Simulation summary

## wurtzite AlN doped with O (6.25% of anion sites), charge-compensated by cation vacancies (2.08% of cation sites), (0001) film at +1% biaxial strain, Al47N45O3 cell, uniform polarization reversal through the layered hexagonal structure
r2SCAN+rVV10 results
V/N_cation at the transition state: 18.41 Å³
ratio of lattice constants c/a at the transition state: 1.380
calculated band-gap energy (at the transition state): 4.2 eV

## polar orthorhombic (Pca21) HfO2 with N on 3.12% of the anion sites and H on 3.12% of the anion sites, stress-free, Hf32O60N2H2 cell, uniform polarization reversal with the polar and spacer layers swapping roles
r2SCAN+rVV10 results
remark: another path to the same state is lower
V/N_cation at the transition state: 35.16 Å³
calculated band-gap energy (at the transition state): 4.4 eV

## Pca2₁ ZrO2 with 6.25% La on cation sites, compensated by vacancies on 1.56% of O sites, ε = -3% (biaxial), (001) film, Zr30La2O63 SQS supercell, uniform P reversal, spacer and polar layers trading places
r2SCAN+rVV10 results
V/N_cation at the transition state: 33.21 Å³
calculated band-gap energy (at the transition state): 3.9 eV

## beryllium- and tin-codoped wurtzite AlN, with 25% and 25% of cation sites occupied, respectively, zero stress, single Al24Be12Sn12N48 SQS, lowest-energy unconstrained switching path found, 48 f.u. reversed
r2SCAN+rVV10 results
V/N_cation at the transition state: 21.85 Å³
ratio of lattice constants c/a at the transition state: 1.604
calculated band-gap energy (at the transition state): 1.9 eV

## Y-doped antipolar orthorhombic Pbca HfO2 with 6.25% Y on the cation sites and 1.56% charge-compensating O vacancies on the O sites, in-plane lattice fixed to the polar phase's (111) plane at -1% biaxial strain, most stable orientation of this phase, one Hf30Y2O63 special quasirandom structure
r2SCAN+rVV10 results
cell volume divided by the number of cation sites: 32.99 Å³
σ∥ (mean in-plane stress, tensile positive): -3.5 GPa

## Pca2₁ HfO2 with 12.5% Y on cation sites, compensated by vacancies on 3.12% of O sites, ε = +2% (biaxial), (001) film, Hf28Y4O62 SQS supercell, uniform P reversal, spacer and polar layers trading places
r2SCAN+rVV10 results
V/N_cation at the transition state: 34.82 Å³
calculated band-gap energy (at the transition state): 4.4 eV